Calculated properties

wurtzite-stannite CZGeS, substitutional Co impurity at the Cu site (Co_Cu), dopant: Co, 25% by DFT (PBEsol) => theoretical energy gap between occupied and unoccupied states 0.000 eV
monoclinic NbLaBa2O6 (C2/m), substitutional As impurity at the O site (As_O) (5-fold site), 1-in-24 replacement by RS-DDH => theoretical energy gap between occupied and unoccupied states 1.894 eV, cell spin magnetic moment 1 Bohr magnetons, maximum atom-resolved spin moment 0.464 Bohr magnetons
rhombohedral Sb2Se2Te (R3m), substitutional I impurity at the Se site (I_Se) (6-fold site), 1-in-14 replacement by PBEsol+D3 => theoretical energy gap between occupied and unoccupied states 0.000 eV
trigonal PdLuAs (P31m) by hybrid DFT (HSE06) => theoretical energy gap between occupied and unoccupied states 0.070 eV
chalcopyrite copper indium disulfide (I-42d), substitutional Pt impurity at the Cu site (Pt_Cu), dopant: Pt, 10% by DFT (PBEsol) => theoretical energy gap between occupied and unoccupied states 0.000 eV
CaF2 (P-62m), neutral H interstitial, 27-atom cell by DFT (PBEsol) => theoretical energy gap between occupied and unoccupied states 1.947 eV
monoclinic AgCsTeS3 (P21/c), substitutional P impurity at the S site (P_S) (site 3 of 3), 1-in-12 replacement by M11 => theoretical energy gap between occupied and unoccupied states 5.483 eV, cell spin magnetic moment 1 Bohr magnetons, maximum atom-resolved spin moment 0.315 Bohr magnetons
orthorhombic Ga2InAs3 (Pmm2), neutral As-on-In antisite defect (As_In), 24-atom supercell by DFT-LDA => theoretical energy gap between occupied and unoccupied states 0.000 eV
trigonal Zn3HgSe2Te2 (P3m1), substitutional Bi impurity at the Se site (Bi_Se) (next to 4 Zn), 1-in-8 replacement by MS-B86bl (remark: doubtful: the moment doesn't fit the electron count, so bands are partly filled on this k-mesh) => theoretical energy gap between occupied and unoccupied states 0.000 eV
HfTi4S10 (P-3m1), neutral Ti interstitial, 60-atom cell by r²SCAN+rVV10 => theoretical energy gap between occupied and unoccupied states 0.000 eV
trigonal Bi2Te (P-3m1) by rVV10 => theoretical energy gap between occupied and unoccupied states 0.000 eV
triclinic Pb6SSeTe4 (P1), neutral Pb-on-Te antisite defect (Pb_Te) (site 4 of 4), 36-atom supercell by DFT-LDA => theoretical energy gap between occupied and unoccupied states 0.000 eV
MnFe2Al (I4/mmm), Ni substituting for Al, 1 in 8 by DFT (PBEsol) (remark: doubtful: the moment doesn't fit the electron count, so bands are partly filled on this k-mesh) => theoretical energy gap between occupied and unoccupied states 0.000 eV
triclinic Pd4TiHf2As4 (P1), substitutional Zr impurity at the Hf site (Zr_Hf) (15-fold site), 1-in-6 replacement by HSE12s => theoretical energy gap between occupied and unoccupied states 0.000 eV
trigonal Al4SrBaO8 (P-31m), neutral Al interstitial (Al_i), 42-atom supercell by DD-r²SCANH => theoretical energy gap between occupied and unoccupied states 3.072 eV, cell spin magnetic moment 1 Bohr magnetons, maximum atom-resolved spin moment 0.100 Bohr magnetons
monoclinic GaIn2P2Sb (Cm) by DFT-LDA => theoretical energy gap between occupied and unoccupied states 0.000 eV
monoclinic In7P6Sb (Cm), substitutional Mg impurity at the In site (Mg_In) (site 5 of 7), 1-in-21 replacement by DFT (PBEsol) => theoretical energy gap between occupied and unoccupied states 0.000 eV
stannite copper cadmium tin sulphide, substitutional Te impurity at the Cd site (Te_Cd), 1-in-4 replacement by DFT (PBEsol) => theoretical energy gap between occupied and unoccupied states 0.000 eV
orthorhombic VMgO3 (Cmcm), substitutional Au impurity at the vanadium site (Au_V), dopant: Au, 25% by DFT (r2SCAN) => theoretical energy gap between occupied and unoccupied states 0.498 eV
trigonal ordered HfS0.5Se1.5 (P3m1), neutral S vacancy (V_S), 24-atom supercell by r²SCAN+D3(BJ) (remark: doubtful: the moment doesn't fit the electron count, so bands are partly filled on this k-mesh) => theoretical energy gap between occupied and unoccupied states 0.000 eV
monoclinic NbSeBr3 (P2/c), neutral Br vacancy (V_Br) (site 3 of 3), 40-atom supercell by HSE06+SOC => theoretical energy gap between occupied and unoccupied states 1.378 eV, cell spin magnetic moment 0.999 Bohr magnetons, maximum atom-resolved spin moment 0.889 Bohr magnetons, largest single-atom μ_orb (magnitude) 0.033 Bohr magnetons
trigonal ordered In0.25Ga0.75As (P3m1), substitutional Pb impurity at the In site (Pb_In), 1-in-4 replacement by r²SCAN+rVV10 => theoretical energy gap between occupied and unoccupied states 0.000 eV
SnGeTe2 (Pm), In substituting for Ge (site 2 of 2), 1 in 8 by DFT (PBEsol) => theoretical energy gap between occupied and unoccupied states 0.000 eV
chalcopyrite CuGaTe2 (I-42d), Co substituting for Cu, 1 in 8 by DFT-LDA => theoretical energy gap between occupied and unoccupied states 0.000 eV
stannite Cu2CdSiTe4 (I-42m), Se substituting for Cu, 1 in 8 by optPBE-vdW => theoretical energy gap between occupied and unoccupied states 0.000 eV
monoclinic ordered Sn0.1875Ge0.8125 (Cm), substitutional Ga impurity at the Sn site (Ga_Sn) (site 1 of 3), 1-in-6 replacement by hybrid DFT (HSE06) => theoretical energy gap between occupied and unoccupied states 0.000 eV
triclinic manganese antimony telluride (P-1), substitutional In impurity at the Mn site (In_Mn) (site 2 of 2), 1-in-4 replacement by DFT (PBEsol) (remark: not the ground state; doubtful: the moment doesn't fit the electron count, so bands are partly filled on this k-mesh) => theoretical energy gap between occupied and unoccupied states 0.000 eV
orthorhombic Al2Ga2AsSb3 (Pmm2), neutral As-on-Ga antisite defect (As_Ga) (next to 2 As and 2 Sb), 32-atom supercell by DFT-LDA => theoretical energy gap between occupied and unoccupied states 0.166 eV
Se2S (P21), Cl substituting for Se (site 2 of 2), 1 in 24 by PBE0 => theoretical energy gap between occupied and unoccupied states 1.650 eV, cell spin magnetic moment 1 Bohr magnetons, maximum atom-resolved spin moment 0.341 Bohr magnetons
tetragonal SnHfO4 (I-4m2), substitutional In impurity at the Hf site (In_Hf), 1-in-5 replacement by DD-r²SCANH => theoretical energy gap between occupied and unoccupied states 0.000 eV, cell spin magnetic moment 1 Bohr magnetons, maximum atom-resolved spin moment 0.314 Bohr magnetons
orthorhombic ordered InP0.5Sb0.5 (Ima2) by MS-B86bl => theoretical energy gap between occupied and unoccupied states 0.000 eV
delafossite CuScO2 (R-3m), substitutional Ta impurity at the Cu site (Ta_Cu), 1-in-7 replacement by MS-PBEl => theoretical energy gap between occupied and unoccupied states 0.410 eV